* FePt6Ni in P4/mmm, +2% equibiaxial strain in (001): SCAN+rVV10 net magnetization 0.7 Bohr magnetons per atom
* In2Ga2Sb3As in R3m: DFT-LDA (remark: doubtful: it includes the strain energy of another functional's geometry) E_f -0.1 eV atom⁻¹
* Hf3C2 in P-3m1: OFR2 density of states N(E) averaged over approximately EF ± 0.2 eV 0.509 states/eV per atom
* CaCoNi2Ga4 in R-3m: DFT (PBEsol) lattice parameter along the a axis 3.993 angstrom, c 26.66 angstrom, crystallographic density Dx 6.704 g cm⁻³, average nearest-neighbor distance ⟨dNN⟩ 2.512 angstrom